Relaxed structures from a DFT study of these cases:
- Fe on Ga's site with added H near the interface of Al2O3 on GaN(0001)
- Fe on Ga's site near the interface of Al2O3 on GaN(0001)

They can include metastable forms and reference structures, such as a clean host or a free molecule. Learned potentials proposed many of the starting structures, and made any amorphous part.

A periodic cell (Al52FeGa74H5N75O79, net moment 4 μB), relaxed in r2SCAN:
286
Lattice="11.4785 0 0 -0.4415 11.47 0 -0.3313 -0.3754 23.6772" pbc="T T T"
N 7.867 5.502 0.031
N 0.797 10.087 0.016
N 8.742 2.46 0.092
N 2.532 4.01 0.081
N 10.952 4.795 0.096
N 4.76 6.272 0.148
N 6.971 8.557 0.141
N 6.554 0.172 0.209
N 0.345 1.693 0.189
N 1.693 7.074 0.228
N 3.918 9.366 0.174
N 10.051 7.838 0.283
N 9.158 10.89 0.27
Ga 5.183 1.487 0.638
Ga 2.168 2.199 0.69
Ga 10.472 3.024 0.737
Ga 7.365 3.743 0.663
Ga 4.333 4.479 0.721
Ga 2.549 10.616 0.714
Ga 8.31 0.736 0.839
Ga 1.218 5.261 0.764
Ga 9.581 6.011 0.792
Ga 6.564 6.756 0.763
Ga 3.491 7.575 0.801
Ga 0.347 8.361 0.822
Ga 5.68 9.831 0.815
Ga 10.969 11.33 0.771
Ga 8.69 9.086 0.877
N 5.224 1.449 2.626
N 2.125 2.212 2.7
N 10.495 2.992 2.69
N 7.406 3.736 2.664
N 4.341 4.506 2.681
N 1.219 5.291 2.706
N 9.62 6.021 2.742
N 6.544 6.795 2.722
N 3.446 7.561 2.737
N 5.66 9.861 2.75
N 2.546 10.603 2.676
N 10.957 11.366 2.712
N 8.303 0.699 2.766
N 0.36 8.341 2.755
N 8.731 9.094 2.797
Ga 3.494 0.894 3.245
Ga 0.303 1.69 3.277
Ga 5.656 3.221 3.321
Ga 2.574 4.056 3.264
Ga 6.53 0.185 3.364
Ga 8.729 2.491 3.368
Ga 10.945 4.76 3.38
Ga 7.85 5.506 3.357
Ga 4.781 6.288 3.352
Ga 1.678 7.063 3.387
Ga 10.067 7.809 3.389
Ga 6.968 8.574 3.404
Ga 3.884 9.349 3.361
Ga 0.802 10.115 3.402
Ga 9.183 10.881 3.394
N 3.475 0.915 5.225
N 6.527 0.185 5.311
N 0.344 1.702 5.263
N 8.758 2.472 5.324
N 5.652 3.225 5.282
N 2.566 4.042 5.252
N 10.954 4.75 5.333
N 7.858 5.517 5.306
N 4.771 6.294 5.303
N 1.673 7.045 5.327
N 10.07 7.809 5.329
N 6.976 8.591 5.341
N 3.878 9.354 5.302
N 0.792 10.115 5.339
N 9.195 10.885 5.333
Ga 2.149 2.224 5.355
Ga 4.342 4.509 5.927
Ga -0.081 -0.081 6.012
Ga 8.301 0.679 5.97
Ga 5.208 1.452 5.957
Ga 10.519 2.973 5.998
Ga 7.42 3.74 5.954
Ga 1.222 5.278 5.994
Ga 9.618 6.031 5.974
Ga 6.543 6.8 5.953
Ga 3.437 7.571 5.953
Ga 0.35 8.323 6.015
Ga 8.758 9.094 5.978
Ga 5.64 9.868 5.964
Ga 2.557 10.622 5.98
H 1.83 2.029 7.233
N 11.362 -0.027 7.922
N 8.285 0.669 7.916
N 5.175 1.462 7.896
N 7.41 3.738 7.899
N 4.309 4.506 7.866
N 9.599 6.008 7.918
N 6.543 6.809 7.893
N 3.428 7.569 7.897
N 0.332 8.241 7.929
N 8.77 9.085 7.922
N 5.641 9.874 7.905
N 2.599 10.662 7.882
N 10.519 2.96 7.954
N 1.226 5.239 7.955
N 2.069 2.179 8.206
Ga 8.73 2.45 8.546
Ga 5.636 3.234 8.515
Ga 4.77 6.306 8.491
Ga 6.986 8.615 8.517
Ga 3.85 9.37 8.537
Ga 6.511 0.197 8.555
Ga 3.464 0.874 8.646
Ga 2.58 4.014 8.585
Ga 10.904 4.752 8.592
Ga 7.843 5.524 8.563
Ga 1.669 7.062 8.579
Ga 10.08 7.783 8.589
Ga 9.208 10.874 8.576
Fe 0.79 10.095 8.65
Ga 0.249 1.634 8.759
N 5.629 3.248 10.438
N 4.781 6.313 10.413
N 6.991 8.659 10.448
N 6.486 0.244 10.503
N 8.737 2.449 10.485
N 2.603 3.967 10.535
N 7.811 5.526 10.524
N 10.067 7.74 10.548
N 3.852 9.369 10.483
N 9.216 10.88 10.529
N 3.406 0.906 10.588
N 10.876 4.735 10.568
N 1.697 7.013 10.568
N 0.322 1.622 10.713
N 0.795 9.991 10.689
Ga 1.223 5.212 11.024
Ga 7.39 3.715 11.059
Ga 4.38 4.554 11.084
Ga 6.511 6.866 11.071
Ga 3.484 7.582 11.087
Ga 8.778 9.102 11.092
Ga 5.63 9.914 11.055
Ga 8.281 0.658 11.177
Ga 5.154 1.512 11.19
Ga 2.123 2.197 11.24
Ga 10.459 2.931 11.182
Ga 2.52 10.582 11.243
Ga 9.532 6.018 11.279
Ga 0.34 8.23 11.275
Ga -0.515 11.235 11.344
H 8.303 0.618 12.712
O 6.586 7.38 12.837
O 7.32 3.382 12.887
O 4.773 4.781 12.924
O 1.097 5.033 12.855
O 3.88 7.499 12.893
O 9.075 8.97 12.93
O 5.344 9.984 12.877
O 4.812 1.941 12.958
O 1.835 2.466 13.079
O 10.384 3.015 13.111
O 9.029 6.13 13.142
O 2.565 10.851 13.137
O 0.215 7.856 13.195
O -0.28 10.739 13.164
Al 8.143 7.677 13.663
Al 5.606 3.318 13.751
Al 0.5 3.6 13.81
Al 5.298 8.369 13.806
Al 8.718 2.905 13.906
Al 4.019 6.062 13.928
Al 4.185 10.876 13.938
Al 0.832 6.385 13.953
Al 10.568 9.211 14.084
Al 1.134 11.156 14.333
Al 2.825 2.425 14.568
O 8.646 1.328 14.764
O -0.3 5.242 14.838
O 2.421 6.203 14.778
Al 9.332 5.737 14.918
O 6.966 8.615 14.861
O 5.52 0.465 15.021
O 4.112 3.619 15.008
O 4.258 9.407 14.977
O 5.083 6.848 15.067
O 9.642 7.621 15.116
O 0.416 0.803 15.201
O 6.647 2.98 15.237
O 8.977 4.016 15.208
O 9.439 10.241 15.247
O 3.019 0.781 15.27
O 0.722 9.644 15.259
Al 10.143 0.499 15.375
O 1.339 3.176 15.392
Al 7.012 1.171 15.596
O 7.528 5.938 15.666
Al 7.95 9.639 15.956
Al 6.498 7.313 16.13
Al 7.46 4.221 16.304
Al 4.483 0.847 16.504
Al 2.414 6.491 16.525
Al -0.167 5.052 16.636
O 7.235 11.091 16.567
Al 0.612 1.976 16.652
Al 4.348 3.974 16.736
Al 4.067 9.156 16.665
O 10.314 1.428 16.861
O 0.747 6.468 16.937
O 2.58 8.216 16.868
Al 0.982 9.123 16.908
O 9.728 5.827 16.984
Al 9.62 7.613 17.022
O 7.967 8.271 17.098
O 6.134 1.446 17.212
O 3.809 2.383 17.29
O 5.922 4.532 17.381
O 3.237 5.223 17.432
O 5.324 8.052 17.353
O 10.777 8.894 17.448
O -0.044 3.548 17.529
O 3.969 10.754 17.462
O 8.495 3.822 17.792
Al 9.556 2.463 18.037
Al 7.135 0.377 18.083
O 1.499 1.412 18.144
O 1.564 9.872 18.489
Al 9.059 5.365 18.706
O 8.481 1.194 18.769
Al 3.288 2.328 18.972
O 9.7 7.231 19.023
Al 5.073 7.68 19.067
Al 10.263 9.296 19.126
Al 1.524 -0.012 19.22
Al 5.891 4.644 19.207
O 5.898 10.798 19.253
O -0.634 11.017 19.316
Al 0.304 3.46 19.394
O 2.126 3.686 19.356
Al 2.926 5.325 19.375
O 4.647 6.018 19.442
O 3.75 8.817 19.433
O 8.676 10.126 19.351
Al 4.085 10.659 19.355
O 10.553 2.193 19.519
O 10.698 4.955 19.486
O 1.678 6.648 19.472
O 3.393 0.613 19.605
Al 9.854 0.497 19.674
O 4.8 3.279 19.674
O 7.532 5.221 19.71
Al 1.948 8.451 19.651
Al -0.188 6.671 19.818
O 6.505 8.093 19.932
Al 7.107 9.69 19.857
O 0.122 8.511 20.084
O 1.577 -0.27 21.143
O 6.727 2.079 21.328
O 0.536 3.611 21.319
O 3.042 5.138 21.307
O 3.98 10.632 21.325
O 9.319 0.628 21.409
Al 5.241 2.941 21.542
O 5.809 4.771 21.525
O 2.045 8.658 21.47
O 3.403 2.289 21.555
O 8.955 3.858 21.571
Al 7.604 5.136 21.645
O 10.798 6.331 21.562
O 7.233 9.763 21.628
Al 3.167 0.463 21.668
O 8.026 6.923 21.723
O 4.837 7.648 21.735
O 10.02 9.265 21.727
Al 0.474 9.592 21.749
Al 8.344 2.132 21.879
Al 2.235 3.644 21.863
Al 10.603 4.527 21.884
Al 6.637 8.071 21.88
Al 4.483 5.902 21.961
Al 3.674 9.008 21.997
Al 9.633 7.53 22.135
Al 8.758 10.478 22.13
H 0.005 1.3 22.844
H 6.268 -0.242 22.866
H 1.358 6.738 22.886
N 5.272 2.87 23.629
N 3.099 0.515 23.652

A periodic cell (Al52FeGa74H5N75O79, charge +1, net moment 3 μB), relaxed in r2SCAN:
286
Lattice="11.4785 0 0 -0.4415 11.47 0 -0.3313 -0.3754 23.6772" pbc="T T T"
N 7.862 5.503 0.036
N 0.794 10.088 0.022
N 8.737 2.461 0.096
N 2.528 4.01 0.088
N 10.948 4.797 0.101
N 6.966 8.559 0.147
N 6.548 0.172 0.216
N 0.342 1.694 0.198
N 4.754 6.274 0.154
N 1.689 7.075 0.235
N 3.913 9.366 0.178
N 10.046 7.839 0.289
N 9.154 10.891 0.274
Ga 5.179 1.489 0.638
Ga 2.166 2.201 0.693
Ga 10.466 3.026 0.735
Ga 7.36 3.744 0.661
Ga 4.33 4.48 0.721
Ga 2.545 10.616 0.713
Ga 8.305 0.737 0.838
Ga 1.213 5.263 0.764
Ga 9.575 6.012 0.792
Ga 6.559 6.757 0.763
Ga 3.487 7.577 0.805
Ga 0.342 8.361 0.821
Ga 5.673 9.831 0.817
Ga 10.964 11.33 0.768
Ga 8.684 9.087 0.877
N 5.218 1.45 2.634
N 2.12 2.213 2.721
N 10.488 2.993 2.693
N 7.4 3.737 2.669
N 4.337 4.508 2.686
N 1.213 5.295 2.712
N 9.614 6.022 2.747
N 6.537 6.796 2.727
N 3.439 7.564 2.749
N 2.542 10.604 2.681
N 10.95 11.364 2.715
N 8.298 0.699 2.77
N 0.353 8.341 2.76
N 8.724 9.094 2.803
N 5.651 9.861 2.759
Ga 3.493 0.891 3.246
Ga 0.292 1.689 3.269
Ga 5.651 3.223 3.32
Ga 2.57 4.064 3.26
Ga 6.525 0.186 3.362
Ga 8.722 2.493 3.364
Ga 10.94 4.761 3.376
Ga 7.844 5.506 3.355
Ga 4.776 6.29 3.352
Ga 1.671 7.066 3.389
Ga 10.059 7.808 3.384
Ga 6.959 8.574 3.401
Ga 3.876 9.353 3.367
Ga 0.798 10.115 3.39
Ga 9.176 10.881 3.389
N 3.467 0.912 5.239
N 6.524 0.186 5.315
N 0.334 1.695 5.267
Ga 2.139 2.226 5.32
N 8.752 2.471 5.325
N 5.646 3.226 5.286
N 2.559 4.045 5.256
N 10.949 4.747 5.336
N 7.852 5.518 5.309
N 4.761 6.298 5.309
N 1.661 7.052 5.342
N 10.063 7.808 5.335
N 6.966 8.593 5.345
N 3.862 9.365 5.323
N 0.787 10.115 5.336
N 9.192 10.884 5.339
Ga 4.336 4.51 5.925
Ga -0.083 -0.085 5.983
Ga 8.296 0.681 5.963
Ga 5.205 1.454 5.953
Ga 10.513 2.971 5.988
Ga 7.415 3.74 5.951
Ga 1.216 5.277 5.991
Ga 9.612 6.026 5.968
Ga 6.536 6.799 5.951
Ga 3.431 7.573 5.956
Ga 0.337 8.331 5.995
Ga 8.746 9.09 5.971
Ga 5.634 9.872 5.962
Ga 2.539 10.63 5.982
H 1.888 2.061 7.22
N -0.068 -0.092 7.928
N 8.3 0.661 7.915
N 5.172 1.45 7.897
N 7.413 3.732 7.9
N 4.308 4.507 7.867
N 9.608 6.005 7.917
N 6.54 6.807 7.894
N 3.419 7.575 7.904
N 8.761 9.076 7.919
N 5.625 9.879 7.908
N 2.529 10.653 7.928
N 10.528 2.935 7.951
N 1.218 5.259 7.959
N 0.328 8.314 7.951
N 2.076 2.188 8.206
Ga 8.732 2.446 8.55
Ga 5.636 3.233 8.515
Ga 4.769 6.304 8.494
Ga 6.973 8.61 8.519
Ga 6.518 0.196 8.562
Ga 2.582 4.029 8.591
Ga 10.905 4.741 8.597
Ga 7.842 5.522 8.563
Ga 1.669 7.068 8.595
Ga 10.057 7.775 8.598
Ga 3.853 9.361 8.556
Fe 0.778 10.087 8.64
Ga 9.196 10.855 8.574
Ga 3.47 0.892 8.659
Ga 0.273 1.632 8.748
N 5.634 3.248 10.435
N 4.784 6.314 10.413
N 6.994 8.658 10.447
N 6.496 0.243 10.506
N 8.744 2.444 10.485
N 2.607 3.972 10.536
N 7.817 5.525 10.522
N 10.072 7.738 10.547
N 3.86 9.367 10.49
N 9.23 10.871 10.519
N 3.416 0.911 10.59
N 10.88 4.73 10.567
N 1.7 7.016 10.57
N 0.833 9.982 10.6
N 0.334 1.616 10.699
Ga 1.225 5.21 11.031
Ga 7.395 3.713 11.059
Ga 4.388 4.554 11.09
Ga 6.514 6.862 11.077
Ga 3.493 7.578 11.099
Ga 8.777 9.097 11.099
Ga 5.641 9.914 11.068
Ga 8.292 0.656 11.181
Ga 5.168 1.517 11.197
Ga 2.134 2.204 11.246
Ga 10.464 2.926 11.186
Ga 2.549 10.593 11.247
Ga 9.535 6.011 11.289
Ga 0.34 8.218 11.275
Ga -0.509 11.242 11.327
H 8.335 0.592 12.714
O 6.592 7.383 12.836
O 7.322 3.371 12.881
O 4.784 4.784 12.923
O 1.1 5.03 12.856
O 3.885 7.5 12.897
O 9.083 8.96 12.926
O 5.346 9.988 12.881
O 4.807 1.946 12.956
O 1.837 2.463 13.073
O 10.388 3.01 13.106
O 9.037 6.126 13.142
O -0.237 10.7 13.107
O 2.57 10.836 13.124
O 0.227 7.849 13.18
Al 8.147 7.672 13.671
Al 5.608 3.318 13.757
Al 0.501 3.599 13.817
Al 5.305 8.371 13.815
Al 8.719 2.906 13.908
Al 4.029 6.061 13.933
Al 4.186 10.879 13.948
Al 0.84 6.38 13.96
Al 10.574 9.196 14.088
Al 1.142 11.149 14.33
Al 2.834 2.417 14.563
O 8.647 1.328 14.756
O -0.291 5.231 14.839
O 2.43 6.199 14.776
Al 9.34 5.735 14.926
O 6.972 8.618 14.858
O 5.526 0.472 15.018
O 4.117 3.617 15.003
O 4.263 9.411 14.981
O 5.091 6.853 15.068
O 9.654 7.624 15.109
O 0.409 0.793 15.176
O 3.027 0.762 15.248
O 6.654 2.982 15.234
O 8.981 4.016 15.206
O 0.715 9.633 15.245
O 9.442 10.245 15.224
Al 10.138 0.502 15.378
O 1.349 3.16 15.387
Al 7.018 1.174 15.598
O 7.534 5.943 15.658
Al 7.958 9.643 15.951
Al 6.505 7.317 16.135
Al 7.462 4.225 16.303
Al 4.492 0.845 16.507
Al 2.42 6.496 16.523
Al 0.616 1.975 16.647
Al -0.16 5.062 16.642
O 7.249 11.097 16.565
Al 4.346 3.974 16.734
Al 4.072 9.159 16.671
O 10.321 1.437 16.854
O 0.745 6.494 16.912
O 2.586 8.221 16.859
Al 0.98 9.111 16.901
O 9.731 5.828 16.975
Al 9.624 7.613 17.028
O 7.972 8.274 17.091
O 6.14 1.446 17.212
O 3.81 2.379 17.279
O 5.922 4.536 17.375
O 3.231 5.22 17.429
O 5.328 8.054 17.356
O 10.771 8.905 17.442
O -0.028 3.554 17.526
O 3.973 10.757 17.464
O 8.498 3.825 17.788
Al 9.558 2.466 18.036
Al 7.141 0.377 18.085
O 1.509 1.404 18.129
O 1.56 9.866 18.482
Al 9.057 5.366 18.706
O 8.487 1.196 18.767
Al 3.283 2.325 18.962
O 9.7 7.23 19.014
Al 5.072 7.681 19.07
Al 10.265 9.306 19.122
Al 1.527 -0.015 19.214
Al 5.888 4.645 19.203
O 5.901 10.8 19.255
O -0.633 11.023 19.313
Al 0.304 3.467 19.396
O 2.126 3.683 19.358
Al 2.924 5.324 19.378
O 4.643 6.018 19.439
O 3.749 8.819 19.434
O 8.677 10.128 19.358
Al 4.088 10.662 19.36
O 10.559 2.197 19.515
O 10.698 4.959 19.482
O 1.673 6.648 19.464
O 3.392 0.613 19.607
Al 9.857 0.503 19.679
O 4.796 3.279 19.668
O 7.529 5.221 19.709
Al 1.946 8.451 19.651
Al -0.193 6.674 19.821
O 6.504 8.095 19.936
Al 7.108 9.691 19.862
O 0.117 8.513 20.083
O 1.576 -0.272 21.143
O 6.723 2.079 21.332
O 0.533 3.615 21.322
O 3.037 5.14 21.309
O 3.978 10.633 21.33
O 9.32 0.632 21.413
Al 5.236 2.942 21.537
O 5.804 4.771 21.529
O 2.041 8.656 21.472
O 3.402 2.291 21.562
O 8.952 3.86 21.574
Al 7.599 5.136 21.643
O 10.792 6.332 21.564
O 7.231 9.764 21.634
Al 3.164 0.465 21.667
O 8.022 6.923 21.729
O 4.834 7.649 21.739
O 10.02 9.267 21.735
Al 0.472 9.592 21.749
Al 8.34 2.134 21.88
Al 2.232 3.645 21.864
Al 10.6 4.529 21.886
Al 6.633 8.073 21.882
Al 4.479 5.903 21.964
Al 3.67 9.008 21.998
Al 9.628 7.532 22.138
Al 8.757 10.48 22.131
H 6.261 -0.244 22.873
H 0.005 1.303 22.853
H 1.357 6.74 22.892
N 5.268 2.87 23.635
N 3.094 0.516 23.659

A periodic cell (Al52FeGa74H5N75O79, charge -4), relaxed in r2SCAN:
286
Lattice="11.4785 0 0 -0.4415 11.47 0 -0.3313 -0.3754 23.6772" pbc="T T T"
N 7.862 5.505 0.013
N 0.79 10.097 0.008
N 8.735 2.467 0.088
N 2.522 4.018 0.066
N 10.953 4.8 0.115
N 4.748 6.272 0.15
N 6.959 8.561 0.13
N 6.536 0.182 0.206
N 0.329 1.704 0.167
N 1.682 7.071 0.231
N 3.905 9.373 0.177
N 10.043 7.844 0.269
N 9.151 10.899 0.268
Ga 5.157 1.495 0.662
Ga 2.152 2.204 0.693
Ga 7.35 3.749 0.672
Ga 4.309 4.475 0.747
Ga 2.539 10.638 0.739
Ga 8.291 0.744 0.844
Ga 10.468 3.022 0.766
Ga 1.223 5.256 0.806
Ga 9.573 6.017 0.803
Ga 6.554 6.758 0.769
Ga 3.476 7.579 0.815
Ga 0.341 8.368 0.823
Ga 5.67 9.84 0.823
Ga 10.965 11.354 0.786
Ga 8.68 9.091 0.88
N 5.18 1.459 2.641
N 2.1 2.228 2.652
N 10.485 2.997 2.71
N 7.385 3.746 2.664
N 4.3 4.501 2.701
N 1.219 5.286 2.739
N 9.603 6.034 2.745
N 6.525 6.802 2.72
N 3.429 7.573 2.742
N 0.342 8.346 2.749
N 5.643 9.87 2.749
N 2.531 10.64 2.691
N 10.936 11.397 2.722
N 8.268 0.711 2.764
N 8.709 9.102 2.794
Ga 3.422 0.962 3.328
Ga 0.343 1.724 3.345
Ga 5.631 3.226 3.339
Ga 6.49 0.198 3.377
Ga 8.714 2.501 3.377
Ga 2.538 3.999 3.371
Ga 10.936 4.771 3.399
Ga 7.833 5.513 3.369
Ga 4.757 6.282 3.358
Ga 1.661 7.068 3.408
Ga 10.051 7.821 3.401
Ga 6.943 8.583 3.417
Ga 3.862 9.369 3.368
Ga 0.781 10.129 3.39
Ga 9.157 10.899 3.386
N 6.489 0.185 5.325
N 3.41 0.976 5.268
N 0.333 1.731 5.293
N 8.727 2.48 5.334
N 5.635 3.229 5.297
N 2.527 4.017 5.327
N 10.941 4.777 5.349
N 7.841 5.524 5.316
N 4.76 6.289 5.299
N 1.647 7.081 5.343
N 10.045 7.827 5.338
N 3.855 9.361 5.3
N 0.755 10.137 5.319
N 9.142 10.892 5.323
N 6.943 8.598 5.355
Ga 11.354 -0.052 5.925
Ga 4.309 4.507 5.939
Ga 2.531 10.656 5.944
Ga 8.255 0.691 5.975
Ga 5.16 1.454 5.97
Ga 2.091 2.226 5.97
Ga 10.498 2.993 5.987
Ga 7.393 3.748 5.967
Ga 1.221 5.312 6.033
Ga 9.603 6.046 5.984
Ga 6.52 6.802 5.964
Ga 3.428 7.573 5.954
Ga 0.324 8.366 6.044
Ga 8.726 9.102 5.986
Ga 5.597 9.873 6.004
N 11.212 0.057 7.849
N 2.727 10.735 7.806
N 8.226 0.688 7.932
N 5.165 1.476 7.918
N 2.075 2.241 7.932
N 10.499 2.997 7.949
N 7.4 3.744 7.922
N 4.321 4.491 7.888
N 9.588 6.025 7.93
N 6.555 6.804 7.911
N 3.494 7.505 7.871
N 0.269 8.31 7.949
N 8.731 9.098 7.934
N 1.23 5.327 8
N 5.614 9.862 7.951
H -0.033 10.779 8.181
Ga 8.727 2.46 8.542
Ga 5.631 3.225 8.531
Ga 2.554 4.021 8.542
Ga 4.787 6.275 8.495
Ga 6.958 8.613 8.533
Ga 6.452 0.191 8.582
Ga 3.388 0.95 8.581
Ga 0.336 1.711 8.615
Ga 10.924 4.794 8.583
Ga 7.848 5.525 8.569
Ga 1.699 7.245 8.645
Ga 10.065 7.808 8.599
Ga 3.779 9.315 8.586
Ga 9.109 10.884 8.577
Fe 1.381 9.786 8.701
N 4.789 6.307 10.429
N 8.736 2.444 10.492
N 5.623 3.233 10.478
N 2.606 3.95 10.517
N 7.812 5.513 10.544
N 7.01 8.648 10.476
N 9.202 10.875 10.523
N 6.471 0.256 10.562
N 3.398 0.903 10.559
N 0.33 1.613 10.605
N 10.878 4.727 10.578
N 10.069 7.724 10.567
N 3.924 9.343 10.557
N 0.808 9.944 10.63
N 1.715 6.981 10.653
Ga 1.23 5.187 11.019
Ga 10.479 2.91 11.132
Ga 7.39 3.704 11.058
Ga 4.37 4.554 11.075
Ga 6.515 6.858 11.079
Ga 3.493 7.571 11.122
Ga 8.797 9.091 11.092
Ga 5.663 9.908 11.097
Ga 8.283 0.66 11.181
Ga 5.099 1.517 11.217
Ga 2.103 2.179 11.159
Ga 2.527 10.55 11.163
Ga -0.479 11.208 11.236
Ga 9.54 6.002 11.278
Ga 0.353 8.219 11.27
H 8.339 0.63 12.718
O 7.311 3.337 12.898
O 4.808 4.811 12.92
O 1.119 4.964 12.87
O 6.594 7.354 12.859
O 3.897 7.488 12.936
O 9.071 8.961 12.943
O 5.392 9.969 12.933
O 4.639 2.054 13.032
O 1.83 2.374 13.012
O 10.411 2.966 13.101
O -0.258 10.71 13.109
O 2.589 10.831 13.108
O 9.025 6.109 13.161
O 0.201 7.817 13.237
Al 8.155 7.657 13.667
Al 5.621 3.37 13.765
Al 0.56 3.498 13.778
Al 5.314 8.342 13.819
Al 8.751 2.883 13.88
Al 0.83 6.331 13.941
Al 4.023 6.041 13.954
Al 10.589 9.198 14.045
Al 4.178 10.821 13.954
Al 1.146 11.146 14.267
Al 3.011 2.368 14.362
O 8.658 1.321 14.768
O 2.415 6.191 14.786
O -0.304 5.235 14.858
Al 9.338 5.72 14.924
O 6.971 8.591 14.876
O 5.539 0.456 14.984
O 4.135 3.681 15.004
O 4.261 9.377 15.003
O 0.436 0.792 15.139
O 5.087 6.823 15.101
O 9.618 7.61 15.129
O 3.069 0.768 15.23
O 8.964 3.998 15.189
O 0.742 9.658 15.244
O 9.459 10.233 15.23
Al 10.172 0.489 15.342
O 6.634 2.967 15.251
O 1.436 3.127 15.326
Al 7.022 1.157 15.579
O 7.524 5.916 15.69
Al 7.976 9.617 15.942
Al 6.505 7.299 16.146
Al 7.46 4.2 16.309
Al 4.492 0.841 16.485
Al 2.404 6.483 16.526
O 7.245 11.065 16.543
Al 0.687 1.968 16.579
Al -0.167 5.052 16.639
Al 4.347 3.975 16.734
Al 4.067 9.141 16.688
O 10.367 1.416 16.819
O 2.574 8.209 16.865
Al 0.984 9.134 16.889
O 9.723 5.815 16.973
O 0.745 6.46 16.968
Al 9.624 7.603 17.025
O 7.973 8.267 17.107
O 6.151 1.415 17.196
O 3.84 2.376 17.287
O 5.928 4.512 17.395
O 3.24 5.225 17.429
O 5.334 8.048 17.364
O 10.78 8.896 17.432
O -0.012 3.526 17.482
O 3.981 10.752 17.452
O 8.52 3.798 17.777
Al 9.608 2.452 17.988
Al 7.164 0.354 18.061
O 1.523 1.383 18.088
O 1.566 9.872 18.469
O 8.517 1.184 18.714
Al 9.066 5.35 18.692
Al 3.318 2.328 18.973
O 9.706 7.232 19
Al 5.075 7.678 19.077
Al 10.268 9.295 19.117
Al 1.534 -0.01 19.197
Al 5.899 4.643 19.225
O 5.916 10.797 19.242
O 2.135 3.68 19.316
O 8.678 10.124 19.314
O -0.629 11.016 19.293
Al 0.319 3.47 19.373
O 10.727 4.965 19.405
Al 2.935 5.319 19.373
O 4.653 6.015 19.421
O 3.752 8.822 19.395
Al 4.098 10.663 19.354
O 10.581 2.191 19.487
O 1.695 6.648 19.471
O 3.407 0.61 19.58
Al 1.952 8.454 19.641
Al 9.866 0.501 19.66
O 4.806 3.277 19.67
O 7.548 5.217 19.693
Al -0.18 6.666 19.797
O 6.51 8.094 19.927
Al 7.121 9.685 19.854
O 0.129 8.502 20.058
O 1.586 -0.274 21.109
O 6.74 2.104 21.302
O 0.539 3.642 21.286
O 3.054 5.126 21.284
O 3.981 10.626 21.302
O 9.311 0.631 21.381
O 3.39 2.29 21.521
O 5.814 4.784 21.493
O 10.783 6.317 21.529
O 2.05 8.669 21.452
Al 5.242 2.942 21.561
O 8.974 3.863 21.555
O 7.247 9.764 21.616
Al 3.163 0.464 21.675
Al 7.612 5.141 21.657
O 8.026 6.931 21.703
O 4.825 7.65 21.711
O 10.021 9.27 21.693
Al 0.479 9.602 21.758
Al 8.348 2.142 21.887
Al 2.231 3.646 21.872
Al 10.613 4.524 21.927
Al 6.634 8.075 21.889
Al 4.479 5.9 21.976
Al 3.669 9.015 22.015
Al 9.634 7.532 22.127
Al 8.767 10.487 22.137
H -0.025 1.309 22.822
H 6.241 -0.225 22.862
H 1.348 6.717 22.887
N 3.091 0.518 23.625
N 5.257 2.877 23.611
